{"formula": "α-cristobalite SiO₂(101) surface with 4.9 single silanol groups per nm²", "case": "loss peak (mostly the O-H stretch of weakly hydrogen-bonded OH bonded to Si; the higher in wavenumber of 2 such) in the infrared difference spectrum (after less before, reacting groups only, field normal to the surface, 20 cm-1 line width) of the step O-SiMe3* + HfCl4 → O-HfCl3* + SiMe3Cl (earlier: SiMe3(NMe2) binds at O-H and loses NMe2 as HNMe2), 1.6 nm² supercell", "xc": "r2SCAN+rVV10", "remark": "such values missed their lab check in r2SCAN+rVV10; the product may have lower forms", "harmonic wavenumber [cm-1]": 3743}